First-principles data

Crystal	Case	Functional	Remark	Result
fragmentation of adsorbed SiCl2OCH3 into CH3O and SiCl2 adspecies on Si-terminated TaSi2(10-12)	-	rev-vdW-DF2	this method missed its lab check	reaction barrier measured from the adsorbed reactant 0.40 eV
beta-CSi	S_C center, 1×10²⁰ cm⁻³ of defects in the +2 charge state, neglecting phonon-carrier scattering	HSE06 (partly with r2SCAN force constants) + T-matrix and Boltzmann transport	the same calculation in r2SCAN missed its lab check on dopants that give free carriers; the defect's scattering is probably a little low; may not be converged in the phonon mesh	relative lowering of the 300 K lattice thermal conductivity 39 %; additional thermal resistivity at 300 K 1.2 m K/kW
clean germanium (100) with p(2×2) buckled dimers versus amorphous SiO2 with OH groups at a density of 4.1 nm⁻²	initial uptake of SiH4 with no inhibitor, P_prec = 10 Pa	transition-state theory on r2SCAN+rVV10 (no better than guessing on published processes)	this method missed its lab check on sticking probabilities; first steps on ideal surfaces, not a film's selectivity; one patch of a glass that a learned potential made; the slab has a lower form; this approach missed its lab check on selectivity	log10 uptake rate ratio (bare Ge to SiO2) at 400 °C 7.6
gas-phase dissociation GaMe(iBu) → GaMe + iBu	-	CCSD(T)//ωB97X-D3(BJ)	not checked against measurements	ΔE_diss(0 K) 1.28 eV
an isolated pair of neutral Al and Ba atoms	lowest electronic state found	scalar-relativistic r2SCAN	-	highest occupied molecular orbital (HOMO) energy at r = 0.25 Å -2.95 eV; highest occupied molecular orbital (HOMO) energy at r = 0.3 Å -3.17 eV; highest occupied molecular orbital (HOMO) energy at r = 0.35 Å -2.94 eV; highest occupied molecular orbital (HOMO) energy at r = 0.4 Å -2.94 eV; highest occupied molecular orbital (HOMO) energy at r = 0.45 Å -2.33 eV; highest occupied molecular orbital (HOMO) energy at r = 0.5 Å -3.17 eV
the gas-phase reaction InMe2Cl + H2O → InMeCl(OH) + CH4	-	r2SCAN-D4//PBE0-D3(BJ)	not checked against measurements	reaction enthalpy at 298 K -57.8 kJ mol⁻¹
gas-phase dissociative ionization e⁻ + SnMe(NH2)3 → Sn(NH2)3⁺ + CH3 + 2 e⁻	-	B2GP-PLYP-D3(BJ)//ωB97X-D3(BJ)	not checked against measurements; a structure keeps a stray imaginary mode	thermochemical threshold Eth(0 K) 9.31 eV
non-crystalline In–Ga–Zn oxide with [In]:[Ga]:[Zn] = 1:3:6	In atom (neighbours O at 2.07, 2.10, 2.21, 2.21 and 2.21 Å; nearest metal Ga at 3.01 Å; 4.43 Å from the defect) at an O vacancy (charge +1; the missing O was bonded to 1 Ga and 3 Zn; nearest metals Zn at 1.7 Å, Zn at 1.7 Å, Zn at 2.5 Å, Ga at 2.8 Å and Zn at 3.1 Å)	DFT (r2SCAN)	not checked against measurements; a learned potential made the glass; this method's Ga and In couplings were 30 to 70% too small in two measured radicals; the isotropic part lacks core polarization; this form is never the stable one in HSE06	isotropic hyperfine constant A_iso of ¹¹⁵In 33.1 MHz; smallest-magnitude principal value of the ¹¹⁵In hyperfine tensor 32.4 MHz; ¹¹⁵In HFCC (intermediate-magnitude principal component) 33.0 MHz; principal hyperfine parameter Aii of ¹¹⁵In (largest in magnitude) 33.8 MHz